Simulation summary

r²SCAN run on Cu finished: bulk modulus = 164 GPa; vs measured: bulk modulus = 142 GPa (fcc)